First-principles data

formula, symmetry, case, method, remark, result
a-InGaZnO (In:Ga:Zn = 2:1:1), -, "O atom (bonded to 2 In and 2 Ga; 3.65 Å from the defect) at an O vacancy holding one H (charge -1; as H on metal; the missing O was bonded to 2 In and 1 Ga; nearest metals In at 1.9 Å, Ga at 2.1 Å, In at 2.3 Å, Zn at 2.7 Å and Zn at 3.2 Å)", HSE06 on r²SCAN geometries, "such values missed their lab check; a learned potential made the glass; it may ionize in a larger cell; metals trap two of the electrons, and in HSE06 such forms are almost never as stable as charge +1", ¹⁷O NMR quadrupolar coupling parameter C_Q -2.82 MHz
a 4-atom Au cluster on bare β-Si3N4(0001), -, "lowest form found, unreacted with the surface", PBEsol, "the same calculation in r2SCAN+rVV10 missed its lab check; the surface is metastable, as it has a lower form", "per-atom dissociation energy of the supported cluster into isolated adatoms 0.68 eV; reaction energy for cluster(N) → cluster(N−1) + isolated adatom, all adsorbed 0.69 eV; energy per atom above the bulk-metal reference 0.38 eV; binding energy per atom relative to free atoms (positive = bound) 3.35 eV; E_frag (2 + 2 atoms, fragments adsorbed) 0.33 eV"
free pair of neutral magnesium and argon atoms, -, lowest electronic state found, scalar-relativistic r²SCAN, -, E(HOMO) at a distance of 0.9 Å -3.52 eV; E(HOMO) at a distance of 1 Å -3.60 eV; E(HOMO) at a distance of 1.1 Å -3.70 eV; E(HOMO) at a distance of 1.2 Å -3.73 eV; E(HOMO) at a distance of 1.3 Å -3.71 eV; E(HOMO) at a distance of 1.4 Å -3.69 eV
InGaZnO4, P2/m, "Hf on In's site next to interstitial O, Ga and Zn ordered in rows, charge 0, spin 1/2, on the In site with 6 O at a mean 2.19 Å, about Cs symmetry, nucleus: In with 6 O at 2.13 to 2.28 Å, 3.04 Å from the atom with the most spin, mean of 2 alike", HSE06, this charge is never the stable one; the isotropic part lacks core polarization, smallest-magnitude principal value of the ¹¹⁵In hyperfine tensor -11.1 MHz; indium-115 hyperfine tensor eigenvalue with the second-largest absolute value -11.3 MHz; largest-magnitude principal value of the ¹¹⁵In hyperfine tensor -11.9 MHz
the aqueous cleavage of the Si-O bond of Si(CH3)3-OSi(OH)3 (a cluster model of a silylated oxide or low-k film) by H2F3⁻, -, "3 further explicit waters, etchant at 1 mol/L, direct path with no adduct", r²SCAN-D4/SMD//B3LYP-D4, this method missed its lab check; the change with temperature is unreliable, lg(k/s⁻¹) per bond from Eyring theory at 80 °C and c(etchant) = 1 mol/L 0.3
a free-standing (0001) film of 4 cation layers cut from hexagonal (P-3m1) La2O3, -, "indexed on a 3.9 × 3.9 × 6.1 Å cell, bare", r²SCAN+rVV10, not checked against measurements, "mean bond length in cation plane 1 from each surface, averaged over both sides 2.438 angstrom; mean bond length in cation plane 2 from each surface, averaged over both sides 2.451 angstrom"
a-InGaO (In:Ga = 3:1), -, "In atom (bonded to 5 O; 3.66 Å from the defect) at an O vacancy holding one H (charge +1; as H on metal; the missing O was bonded to 1 In and 2 Ga; nearest metals Ga at 2.1 Å, In at 2.3 Å, Ga at 2.7 Å, Ga at 3.3 Å and In at 3.5 Å)", r²SCAN, "not checked against measurements; a learned potential made the glass; without the cell's charged background, about 0.2 eV higher per unit of positive charge; with the core hole its sign may differ", initial-state In 1s core-level shift (CLS) from the mean In binding energy in the defect-free film 0.13 eV; change in the atom's initial-state In 1s binding energy on introducing the defect 0.32 eV
"Pca2₁ HfO2 with 3.12% Ca on cation sites, compensated by vacancies on 1.56% of O sites", -, "(111) film at 0% biaxial strain, one quasi-random Hf31CaO63 cell, uniform polarization reversal with the polar and spacer layers swapping roles", r²SCAN+rVV10, this method missed its lab check; another path to the same state is lower; real films switch at far lower fields, "intrinsic Ec from the steepest slope of the path (forward) 15.4 MV/cm; homogeneous-switching coercive field from the path's steepest slope, backward 13.6 MV/cm"
Si, -, "nearest-neighbor Pt_Si–F_i pair, charge 0, spin 1/2, about Cs symmetry, nucleus: F with 2 Si at 1.72 to 1.85 Å, part of the defect, 3.04 Å from the atom with the most spin", DD-PBE0 on HSE06 geometries, sensitive to the k-mesh, net unpaired spin inside the atomic Voronoi polyhedron 0.003 electrons
MoBr4 on the (321) surface of molybdenum, -, -, detailed balance with unit sticking on RPBE//rev-vdW-DF2, the same calculation in rev-vdW-DF2 missed its lab check on binding energies, log10 k_des (s⁻¹) at 200 °C -27.5; log10 k_des (s⁻¹) at 300 °C -19.6; log10 k_des (s⁻¹) at 400 °C -14.1
an adlayer of atomic F on Mo/N-terminated β-Mo2N(001), -, 1.08 nm² cell, RPBE//rev-vdW-DF2, not checked against measurements; lies above a mixture of thinner and denser layers in rev-vdW-DF2, "integral formation energy per adsorbate at 7.4 nm⁻², referred to gaseous F2 -3.66 eV"
the aqueous cleavage of the Ge-Ge bond of Ge(OGeH3)3-GeH3 (a cluster model of germanium under its native oxide) by OH⁻, -, "3 further explicit waters, etchant at 1 mol/L, associative path", r²SCAN-D4/SMD//B3LYP-D4, this method missed its lab check, "G(reactant complex) − G(separated reactants) at 25 °C 27.0 kJ/mol; first transition-state free energy referenced to the reactants at infinite separation (germanium–oxygen bond formation, 25 °C) 46.2 kJ/mol; Gibbs energy change from the separated reactants to the first intermediate (adduct) at 25 °C 11.7 kJ/mol; Gibbs free energy ΔG at 25 °C of the second transition state, in which the Ge–Ge bond breaks, referenced to infinitely separated reactants 71.8 kJ/mol; relative Gibbs energy ΔG of INT2 (bond cleaved, incoming group bound to the central atom, 25 °C, separated reactants as zero) 54.4 kJ/mol; Gibbs free energy change at 25 °C from the isolated reactants to the third transition state (transfer of hydrogen) 60.3 kJ/mol"